First-principles data

1. reaction Mo(PhEt)2* → Mo(cyclo[C(CHCH3)CHCHCHCHCH])(PhEt)* + H* on Mo(321) precovered with 7.8 O per nm², 1.67 nm² cell, PhEt: ethylbenzene: rev-vdW-DF2 (remark: this method missed its lab check on clean surfaces' barriers) ETS relative to the gas-phase reactant -1.94 eV
2. the reaction Ru(cymene)(chd)* → Ru(cymene)* + chd* on Ru(10-15) precovered with 5.9 O per nm², 1.69 nm² cell, chd: 1,3-cyclohexadiene, cymene: p-cymene: rev-vdW-DF2 (remark: this method missed its lab check on clean surfaces' barriers; the barrier may be far too high, as the path may not begin at the reactant's lowest pose; the layer rearranges into a higher form than its reference, and a lower one may exist; the search may have missed a lower arrangement of the layer) ETS relative to the gas-phase reactant -2.52 eV, transition-state energy relative to that on the clean surface, both referenced to the gas phase 2.66 eV
3. reaction HCOOH* → HCO* + OH* on Rh(211) precovered with 1.7 (MeCp) per nm², slab area 1.78 × 10⁻¹⁴ cm² per cell: optB88-vdW//rev-vdW-DF2 (remark: the same calculation in rev-vdW-DF2 missed its lab check on clean surfaces' barriers; the layer has a lower arrangement that the search missed; any barrier to entering the layer is left out) ETS relative to the gas-phase reactant -0.56 eV